CaLa2O4 in Fd-3m by r²SCAN+D3(BJ) -> directional harmonic mean hole mass ⟨1/mh*⟩⁻¹ 2.381 m0
Pb6S5Se in P-3m1 by TASK (remark: doubtful) -> directional harmonic mean hole mass ⟨1/mh*⟩⁻¹ 0.186 m0
MgCdZnTeSe2 in Pm by r²SCAN+rVV10 -> directional harmonic mean hole mass ⟨1/mh*⟩⁻¹ 0.356 m0, mixing enthalpy with respect to R3m MgCdZnTe3 and R3m MgCdZnSe3 11.46 meV/atom
Ga4AlAs5 in R3m by optB88-vdW -> directional harmonic mean hole mass ⟨1/mh*⟩⁻¹ 0.095 m0
Ag2GeS2Te in Cmc21 by v2-sregTM -> directional harmonic mean hole mass ⟨1/mh*⟩⁻¹ 0.240 m0
KNa2AsO4 in I-42m by HLE17 (remark: doubtful) -> directional harmonic mean hole mass ⟨1/mh*⟩⁻¹ 5.638 m0
FrK2I2Br in Cm by r2SCAN (remark: doubtful) -> directional harmonic mean hole mass ⟨1/mh*⟩⁻¹ 1.828 m0
AgGa2S3I in Cm by r2SCAN (remark: doubtful) -> directional harmonic mean hole mass ⟨1/mh*⟩⁻¹ 1.127 m0
In2AsPSe6Te2 in P1 by PBEsol -> directional harmonic mean hole mass ⟨1/mh*⟩⁻¹ 0.214 m0, Hill-averaged shear modulus GH 9.29 GPa, Hill Young's modulus EH 24.48 GPa, Poisson's ratio (Voigt–Reuss–Hill average) 0.317, polycrystalline longitudinal elastic wave velocity vl 2.623 km/s
ordered In0.5Al0.5P0.5Sb0.5 in Pm by revTPSS (remark: doubtful: the gap is so narrow that the bands may be inverted) -> directional harmonic mean hole mass ⟨1/mh*⟩⁻¹ 0.368 m0
Cs2SF4Cl2 in I4/m by TPSS (remark: doubtful) -> directional harmonic mean hole mass ⟨1/mh*⟩⁻¹ 3.890 m0
BaPtWO6 in P312 by r2SCAN -> directional harmonic mean hole mass ⟨1/mh*⟩⁻¹ 1.406 m0
Ba2LuFeO6 in Fm-3m by AM05 (remark: not the ground state; doubtful: the gap is so narrow that the bands may be inverted) -> directional harmonic mean hole mass ⟨1/mh*⟩⁻¹ 1.940 m0
ordered AlAs0.5Sb0.5 in P3m1 by PBEsol -> directional harmonic mean hole mass ⟨1/mh*⟩⁻¹ 0.222 m0, Hill-averaged shear modulus GH 32.32 GPa, Hill Young's modulus EH 82.36 GPa, second-order elastic constant C11 107.7 GPa, second-order elastic constant C12 41.14 GPa
Ba2AuN in R-3m by HLE16 (remark: doubtful) -> directional harmonic mean hole mass ⟨1/mh*⟩⁻¹ 0.772 m0
Rb3AgI2 in Immm by PBEsol -> directional harmonic mean hole mass ⟨1/mh*⟩⁻¹ 1.741 m0, Hill-averaged shear modulus GH 4.66 GPa, Hill Young's modulus EH 12.07 GPa, Poisson's ratio (Voigt–Reuss–Hill average) 0.294, polycrystalline longitudinal elastic wave velocity vl 2.113 km/s